DFT results

Compound  Space group  Functional  Result
Sc2Sr3O5Cl2  Cmmm  HSE06  ΔEf -3.17 eV atom⁻¹
AgAlSi2S6  Cc  PBE  crystallographic density Dx 2.66 g/cm^3; formation energy ΔEcp relative to the most competing phases 35 meV per atom; cohesive energy 4.02 eV atom⁻¹
Fe3Lu2Si  P6_3/mmc  PBE  crystallographic density Dx 9.85 g/cm^3; formation energy ΔEcp relative to the most competing phases -12 meV per atom; cohesive energy 5.01 eV atom⁻¹; DOS at the Fermi level 0.46 per eV per atom
MoYIBr5  F222  HSE06  calculated bandgap 3.32 eV
Mn4BaO5  Immm  r²SCAN+U  maximum magnetic moment on an individual atom 4.20 μB; μ0M 0.00 T; min(E_non-FM) − EFM -74 meV per magnetic atom
Co6Mn2H  Fm-3m  r2SCAN  ΔEf 0.05 eV atom⁻¹
Fe2O(PO4)  C2/c  r²SCAN+U  largest altermagnetic splitting between spin-up and spin-down bands 0.55 eV; average AM spin splitting 0.192 eV; energy by which the lowest altermagnetic ordering is favored over its best non-AM competitor 27.6 meV per magnetic atom
Re4VB3  I4/mcm  r2SCAN  shear modulus 114 GPa; modulus of elasticity 310 GPa